{"formula": "cubic ReSTe", "sg": "F-43m", "xc": "r²SCAN", "Poisson's ratio (Hill)": 0.248, "longitudinal wave velocity of the polycrystalline aggregate [km s⁻¹]": 4.056, "transverse elastic wave velocity in the polycrystal [km s⁻¹]": 2.348, "ΘD (elastic) [K]": 278.1}